First-principles data

| formula | symmetry | system | functional | remark | result |
|---|---|---|---|---|---|
| a free-standing (100) film of 6 cation layers cut from polar orthorhombic (Pca21) Hf0.5Zr0.5O2 | - | polar axis c, Hf and Zr in alternate planes, 1×2 cell, bare, doped with 1 Si for Hf per 51 Å² cell, dopants in the outermost cation layer at the face with the lower vacuum level before doping | r2SCAN+rVV10 | not checked against measurements; the doped film is only metastable; the k-mesh can miss a band edge | ionisation energy (face with the higher vacuum level before doping) 7.58 eV; ionisation energy (face with the lower vacuum level before doping) 7.33 eV; electron affinity (face with the higher vacuum level before doping) 3.49 eV; electron affinity (face with the lower vacuum level before doping) 3.24 eV; theoretical band gap (counting any surface states) 4.1 eV |
| amorphous In-Ga-Zn-O (In:Ga:Zn = 5:1:6) | - | O atom (neighbours Ga at 1.86 Å (which has 3 O), Zn at 1.98 Å (4 O), Zn at 2.19 Å (4 O), In at 2.19 Å (5 O); 2.81 Å from the defect) at an O vacancy (charge +1; the missing O was bonded to 1 In, 1 Ga and 2 Zn; nearest metals Ga at 1.7 Å, Zn at 1.8 Å, Zn at 2.0 Å, In at 2.6 Å and Zn at 3.3 Å) | HSE06 on r2SCAN geometries | a learned potential made the glass; this form is never the stable one in HSE06 | net s spin on the atom (in its PAW sphere) 0.003 electrons; net p spin on the atom (in its PAW sphere) 0.045 electrons |
| BOC(CH3)(CHC(CH3)(O))* → acac* + B* on the Ru(0001) surface | - | acac: acetylacetonate | harmonic transition-state theory on optB88-vdW//rev-vdW-DF2 | the same calculation in rev-vdW-DF2 missed its lab check on barriers | log10 of the forward rate constant in s⁻¹ (200 °C) 0.0; log10 of the forward rate constant in s⁻¹ (300 °C) 2.3; log10 of the forward rate constant in s⁻¹ (400 °C) 3.9; log10 of the backward rate constant in s⁻¹ (300 °C, per site at unit coverages) 7.2 |
| SiF2 adsorbed on Si-terminated hexagonal MoSi2(10-11) | - | - | rev-vdW-DF2 | this method missed its lab check | adsorption energy (negative if bound) -2.14 eV; formation energy (against HF(g), SiH4(g) and H2(g)) -3.24 eV |
| 1T-hafnium disulfide | P-3m1 | tin substituting for sulfur | HSE | - | distance from the Sn atom to its nearest neighbour, Hf (charge -1) 2.87 Å; displacement of the Sn atom from the lattice site (charge -1) 0.58 Å |
| dissociative electron capture by Y(SiH3)3 in the gas phase giving Y(SiH3)2 + SiH3⁻ | - | - | PBE0-D3(BJ)//ωB97X-D3(BJ) | not checked against measurements | thermochemical threshold energy at 0 K 1.06 eV |
| amorphous TiO2 with 4.1 OH per nm² | - | reaction MoO2Cl2 → MoO2Cl* + Cl*, 1.46 nm² cell | optB88-vdW//r2SCAN+rVV10 | not checked against measurements; one patch of a glass that a learned potential made | reaction energy (from the separated reactants to the adsorbed products) -0.92 eV |
| amorphous GaZnO_x (Ga/Zn = 2/1) | - | Ga atom (bonded to 4 O; 3.78 Å from the defect) at interstitial H (charge -1; as a hydroxyl; nearest metals Ga at 2.5 Å, Ga at 2.5 Å, Zn at 2.9 Å, Ga at 3.0 Å and Ga at 3.2 Å) | HSE06 on r2SCAN geometries | such values missed their lab check; a learned potential made the glass; metals trap two of the electrons, and in HSE06 such forms are almost never as stable as charge +1; includes a lasting rearrangement of the glass | quadrupole coupling C_Q of ⁷¹Ga 25.4 MHz |
| W_Cu in CuAl2(001) (θ phase, Al-terminated, site depth 3.5 Å) | - | - | rev-vdW-DF2 | this method missed its lab check on pure metals | substitution energy (W taken from solid W, Cu returned to solid Cu) 1.96 eV |
| polar orthorhombic HfO2 (space group 29) with cation-site Y at 6.25% and compensating O vacancies on 1.56% of the O sublattice | - | (001) film, biaxial strain ε = +1%, one quasi-random cation arrangement in a Hf30Y2O63 cell | r2SCAN+rVV10 | - | volume per cation site 33.95 Å³; mean polar displacement of the anions from their fluorite sites 0.264 Å; mean in-plane stress (positive if tensile) 4.5 GPa |
| zircon-type hafnium silicate | - | hafnium–oxygen divacancy, charge -2, atom: O with 1 Si at 1.58 Å and 1 Hf at 2.06 Å, 2.2 Å from the defect | r²SCAN | - | Bader charge of O (ground state) -1.45 e; change in the Bader charge of O (from the perfect crystal) 0.03 e |
| Co at the coincidence interface of Ru(0001) with Ta-terminated WC-type TaN(0001) | - | one solute atom per 1.01 nm², matched at 16:13 surface cells, rotated by 13.9°, TaN strained by 2.2% and 2.2% | GGA-PBEsol | not checked against measurements; an idealized interface, with no sites tried inside the TaN | segregation energy from a substitutional site in bulk Ru (negative if bound) (most stable site) -0.56 eV |
| gas-phase reaction HfH → Hf + H | - | - | a collision-limit estimate on CCSD(T)//PBE0-D3(BJ) | not checked against measurements; spin-orbit coupling is treated only roughly | log10 of an upper bound on the high-pressure rate constant in s⁻¹ (200 °C) -12.3; log10 of an upper bound on the high-pressure rate constant in s⁻¹ (300 °C) -7.5; log10 of an upper bound on the high-pressure rate constant in s⁻¹ (400 °C) -4.2 |
| wz-GaN alloyed with As at an anion fraction of 2.08% | - | σ = 0, Ga48N47As supercell | r2SCAN+rVV10 | not checked against measurements | longitudinal sound speed along c at open circuit 8.07 km/s |
| Ge (Fd-3m) doped with 0.781 at.% substitutional As (3.4×10²⁰ cm⁻³) | - | periodically repeated neutral dopants, lattice constants fixed at the undoped r2SCAN values, no SOC, L-point conduction band edge | HSE06 on r2SCAN geometries | not checked against measurements; the Fermi level is uncertain; the sampled k-points may miss some valleys | Fermi level above the conduction band edge 0.298 eV |
| the gas-phase dissociative ionization e⁻ + Hf(OH)4 → Hf(OH)3⁺ + OH + 2 e⁻ | - | - | ωB97M-V//ωB97X-D3(BJ) | not checked against measurements | thermochemical threshold energy at 0 K 12.04 eV |
| Pd(110) substrate with a pseudomorphic Fe coating | - | - | rev-vdW-DF2 | the same calculation in r2SCAN+rVV10 missed its lab check on wetting | energy per atom to add monolayer 1 from the unstrained bulk metal (negative if it wets) -0.02 eV; energy per atom to add monolayer 2 from the unstrained bulk metal 0.65 eV; energy per atom to add monolayer 3 from the unstrained bulk metal -0.05 eV; change in surface energy from the first monolayer, against the bulk metal -0.02 J/m²; binding energy per atom of the first monolayer against free atoms (positive if bound) 5.05 eV; energy per atom to bury the first monolayer under the substrate's top layer -0.23 eV |
| wurtzite aluminum nitride | P63mc | silicon substituting for nitrogen, overall spin moment 3 μB when the defect charge is +2, 2 μB when it is +1 | r²SCAN | the spin is unsure; this method missed its lab check | transition level above valence band (+2/+1) 1.14 eV; transition level below conduction band (+2/+1) 3.77 eV |
| gas-phase reaction Si(OH)3 → Si(OH)2 + OH | - | - | ωB97M(2)//PBE0-D3(BJ) | not checked against measurements | bond dissociation enthalpy at 298 K 322.1 kJ/mol |
| amorphous InGaO_x (In/Ga = 3/1) | - | O atom (of a hydroxyl; neighbours Ga at 1.91 Å (which has 5 O), Ga at 1.95 Å (5 O); H at 0.978 Å; 0.98 Å from the defect) at interstitial H (charge +1; as a hydroxyl; nearest metals Ga at 2.4 Å, In at 2.5 Å, Ga at 2.5 Å, In at 2.6 Å and In at 3.3 Å) | HSE06 on r2SCAN geometries | such values missed their lab check; a learned potential made the glass; the sign means little, as η is near 1 | quadrupole coupling C_Q of ¹⁷O 6.84 MHz; field-gradient asymmetry η 0.76 |
| 4H-silicon carbide | P63mc | missing carbon atom, 4H host, nearly Cs-symmetric S = 1/2 center at the carbon k site, net charge -1 | PBEsol on HSE06 geometries | - | net spin on all the C atoms 0.32 electrons; net spin on all the Si atoms 0.68 electrons |
| amorphous InGaZnO4 (cooled at 270 K/ps) | - | Zn atom (neighbours O at 1.86, 1.87 and 1.89 Å; nearest metal Ga at 2.75 Å; 2.62 Å from the defect) at an O vacancy (charge +2; the missing O was bonded to 1 In and 2 Zn; nearest metals Zn at 2.6 Å, Zn at 2.7 Å, In at 3.1 Å, Zn at 3.5 Å and Ga at 3.6 Å) | r²SCAN | not checked against measurements; a learned potential made the glass; includes a lasting rearrangement of the glass; without the cell's charged background, about 0.2 eV higher per unit of positive charge; with the core hole its sign may differ | initial-state Zn 1s binding-energy shift (relative to its element's mean in the defect-free film) 0.74 eV; initial-state Zn 1s binding-energy shift (relative to the same atom without the defect) 1.19 eV |
| Si0.5Ge0.5(100)-(2×1) with one H per dimer atom | - | etch step Cl2(g) → Cl (on a further Si) + Cl (on a further Si), with the surface's Ge-Si and Ge-Si parted (the first reaction of Cl2 near the Ge-Ge back bond of (*Ge)2(*SiH)GeH), periodic surface cell, 1.22 nm² in area | r2SCAN+rVV10 | this method missed its lab check on barriers; a lower path may exist; another bond may react more easily; one random arrangement of the alloy; the path was followed in a higher electronic state | activation barrier (from the adsorbed state) 0.27 eV; transition-state energy (relative to the separated reactants) -0.03 eV; reverse barrier (from an intermediate) 1.90 eV; overall barrier (largest rise from any state to a later one) 0.58 eV |
| hydroxylated α-Al2O3(0001) slab bearing 15.3 bridge-bonded OH per nm² | - | etch step *Al + *OH + HF(g) + NH3(g) → *Al-F + H2O(g) + NH3(g) (HF turning OH into H2O, with NH3 as the proton's relay), periodic surface cell, 1.37 nm² in area | r2SCAN+rVV10 | not checked against measurements; a surface atom is also pulled from its site | reaction energy (from the separated reactants to the separated products) 1.69 eV; reaction energy (from the separated reactants to the adsorbed products, before desorption) -0.06 eV |
| aqueous conversion of [Zn(NCS)(H2O)5]⁺ (octahedral, singlet, ligand bound by 1 N) to [Zn(NCS)(H2O)3]⁺ (tetrahedral, singlet, ligand bound by 1 N) | - | balanced by liquid water; ligand, in any protonation state: thiocyanate | r2SCAN-D4/SMD//B3LYP-D4 with no outer waters | not checked against measurements | standard Gibbs energy change at 25 °C 17.1 kJ/mol |
| anatase TiO2 with 1 W for Ti and 2 N for O in 8 formula units | - | lowest arrangement found, stress-free, space group Cm, the ideal anatase cell's axes a ≤ b, single domain at 0 K and fixed strain | LDA | the same calculation in r2SCAN+rVV10 missed its lab check | mean static permittivity 43.2; static permittivity along a 48.0; static permittivity along b 54.0; static permittivity along c 27.5 |
| loss of I⁺ from gas-phase TiClI⁺ leaving neutral TiCl | - | - | ωB97M-V//ωB97X-D3(BJ) | not checked against measurements; includes a large, rough spin-orbit shift | dissociation energy at 0 K 5.76 eV |
| antiparallel bilayer of Bi2Se3 on InSe midway between AbbA BaCbA and AbbA CbAcB stacking | - | stacking listed bottom to top, anions in uppercase, layers strained to a common in-plane lattice constant | optB86b-vdW | not checked against measurements; sensitive to the choice of valence shells | energy relative to AbbA BaCbA stacking 13.83 meV per unit cell; interlayer spacing between the facing atomic planes 3.043 Å |
| aluminum (Al) | Fm-3m | Ti_Al-H_i pair, 108-site cell, d_pair = 1.80 Å, 3 host neighbors in common, CN(H–Al) = 3 | PBEsol on rescaled r2SCAN geometries | not checked against measurements; takes r2SCAN's k-mesh correction, which is too large for this functional | binding energy (positive if they attract) 0.241 eV |
| β-gallium oxide | C2/m | gallium self-interstitial, in the q = +1 charge state | r²SCAN | - | Bader charge of O (mean over 2 atoms 3.2 Å from the defect's centre) -1.30 e; Bader charge of O (one atom 3.4 Å from the defect's centre) -1.31 e; Bader charge of Ga (mean over 2 atoms 3.4 Å from the defect's centre) 2.00 e; Bader charge of Ga (one atom 3.5 Å from the defect's centre) 2.00 e; Bader charge of Ga (mean over 2 atoms 3.7 Å from the defect's centre) 2.00 e; Bader charge of O (one atom 4.7 Å from the defect's centre) -1.31 e |
| vacuum-separated ZrO2 (001) slab containing 6 cation planes and constructed from the antipolar orthorhombic structure (space group Pbca) | - | indices referred to a 10.1 × 5.3 × 5.1 Å cell, in-plane lattice parameters optimized, as-cut areas used, clean surfaces | LDA on r2SCAN+rVV10 geometries | not checked against measurements | surface energy (mean of both faces) 1.9 J/m2; energy relative to the bulk monoclinic (P21/c) phase 552.8 meV per cation; energy of the crystal that it was cut from relative to the bulk monoclinic (P21/c) phase 26.4 meV per cation; magnitude of the difference between its faces' vacuum levels 0.00 eV |
| amorphous InGaO_x (In/Ga = 1/1) | - | Ga atom (bonded to 4 O; 2.55 Å from the defect) at interstitial H (charge -1; as H on metal; nearest metals Ga at 1.6 Å, Ga at 2.5 Å, Ga at 2.5 Å, In at 2.9 Å and Ga at 3.2 Å) | HSE06 on r2SCAN geometries | such values missed their lab check; a learned potential made the glass; usually not the lowest form at this charge | quadrupole coupling C_Q of ⁷¹Ga 18.1 MHz |